crystal  space group  case  functional  result
Co3BeP2  P21  no spin  r²SCAN  crystal density 6.93 g/cm^3; energy of cohesion 4.46 eV/atom; N(EF) 0.186 per eV per atom
Ba3Au  P63/mmc  -  r²SCAN  computed bandgap energy 0.00 eV
LiInTeSe  I2₁2₁2₁  -  r2SCAN+rVV10  bulk modulus 32 GPa
C11b Cr₂Al  -  no spin  r²SCAN  shear modulus 114 GPa; Young's modulus 288 GPa